DFT results

[r2SCAN shifted to the HSE06 gap] WTiMgO₆ in P3̄1c: static refractive index n(0) = 2.22, clamped-ion dielectric permittivity ε(∞) = 4.93, n at 589 nm = 2.30, long-wavelength Δn = 0.216, birefringence at 589 nm = 0.242, Abbe no. = 21
[r2SCAN+rVV10 shifted to the HSE06 gap] Cs₂Se₄S in P1̄: static refractive index n(0) = 2.44, clamped-ion dielectric permittivity ε(∞) = 5.97, n at 589 nm = 2.96, long-wavelength Δn = 0.802, birefringence at 589 nm = 1.751, direct-transition absorption onset at α = 1 × 10⁴ cm⁻¹ = 1.55 eV
[r2SCAN+rVV10 shifted to the HSE06 gap] AuAgCl₄ in C2/c: static refractive index n(0) = 2.18, clamped-ion dielectric permittivity ε(∞) = 4.77, n at 589 nm = 2.46, long-wavelength Δn = 0.355, birefringence at 589 nm = 0.637, direct-transition absorption onset at α = 1 × 10⁴ cm⁻¹ = 2.19 eV
[r2SCAN shifted to the HSE06 gap] PuNH in F-43m: static refractive index n(0) = 3.89, clamped-ion dielectric permittivity ε(∞) = 15.1, n at 589 nm = 2.59, direct-transition absorption onset at α = 1 × 10⁴ cm⁻¹ = 0.69 eV, calculated onset–gap separation (E_onset − E_gap) = 0.16 eV, direct-transition absorption onset at α = 10 × 10⁴ cm⁻¹ = 0.91 eV